Calculated properties

MACE-MPA-0 (machine-learned potential) predicts that a neutral vacancy on the aluminum sublattice (V_Al) (next to 8 Al, 2 Cu and 2 Ta) in Al6 Cu1 Ta1 [P4/mmm] (32-atom simulation cell, with respect to the elemental phases) has a formation energy E_f of 0.83 eV.